First-principles data

1. Ag2SiF6 (space group P-3m1): HSE06 calculated electronic band gap 4.50 eV
2. Lu2ZrO5 (space group Cmcm), start: r²SCAN: GW (G₀W₀@r2SCAN) calculated electronic band gap 6.23 eV
3. Sr2GeO4 (space group Pna2_1): HSE06 calculated electronic band gap 5.47 eV
4. Pd6Ag2S (space group Fm-3m): HSE06 calculated electronic band gap 0.00 eV
5. LiLaBi2 (space group P4/nmm): r2SCANh calculated electronic band gap 0.00 eV
6. SrLu2O4 (space group Pnma): HSE06 calculated electronic band gap 5.32 eV
7. Sr2Al2SiO7 (space group P2_1): HSE06 calculated electronic band gap 5.98 eV [observed: Sr2Al2SiO7 (tetragonal, P-421m): optical gap 5.72 eV (powder, host absorption edge, undoped, diffuse reflectance)]
8. ScIn3S6 (space group I4_1/amd): r2SCAN+rVV10 calculated electronic band gap 1.27 eV